First-principles data

With PBEsol, we obtain for ZrO₂:Er (Pca2₁, 6.25% cation-site substitution, 1.56% of O sites vacant for charge balance) ((111) film, -2% biaxial strain, Zr₃₀Er₂O₆₃ SQS cell, single domain, axis 1 = long axis, axis 3 ∥ P (fluorite reference)) (remark: not checked against measurements) an elastic constant C11 of 385 GPa, an elastic constant C22 of 375 GPa, an elastic constant C33 of 366 GPa, an elastic constant C23 of 133 GPa, an elastic constant C13 of 137 GPa and an elastic constant C12 of 172 GPa.
With ωB97M-V//ωB97X-D3(BJ), we obtain for MoO₂F₂ + Zn(C₂H₅)₂ → MoO₂(C₂H₅)F + Zn(C₂H₅)F (gas-phase ligand exchange) (remark: not checked against measurements; the saddle lies below the separated products; a lower saddle may exist) an enthalpic barrier at 298 K from infinitely separated reactants along the singlet reaction path of -7.8 kJ mol⁻¹.